compound, functional, remark, thermochemical threshold energy at 0 K [eV]
gas-phase dissociative ionization e⁻ + S(OH)(OEt) → S(OH) + OEt⁺ (rearranged) + 2 e⁻, r²SCAN-D4//ωB97X-D3(BJ), not checked against measurements, 8.97